DFT results

Formula; System; Functional; Remark; Passivation reaction energy (negative if exothermic) exchanging atoms with F2 molecules and O2 molecules (Fermi level at mid-gap of monolayer WS2) [eV]
O dangling bond (backed by three Hf) with F in place of the O near the interface of amorphous HfO2 on monolayer WS2; depth in a-HfO₂ = 1.5 Å, relative to interface 2; HISS; "one site in one model; not checked against measurements"; -2.71